First-principles data

r2SCAN ΔSCF gives a Zr atom (bonded to 6 O at 2.07 to 2.31 Å and 1 F at 2.16 Å; bonded to the added F; 2.8 Å into the orthorhombic Hf0.5Zr0.5O2 from the electrode's outer plane that the polarization points towards) at interstitial F (1.1 Å outside the electrode's outer plane that the polarization points towards) in a stack of orthorhombic-phase Hf₀.₅Zr₀.₅O₂ with TiN(111) top and bottom electrodes (remark: atoms' shifts narrowly missed their lab check; one small model of the interface; the stack's own moments are left out; a final state screened by an electron from the metal, up to 1 eV under the poorly screened one; the oxide's binding energies are probably too high) a Zr 3d binding energy relative to gas-phase ZrF₄ (solid referenced to the Fermi level, gas to the vacuum level) of -9.20 eV.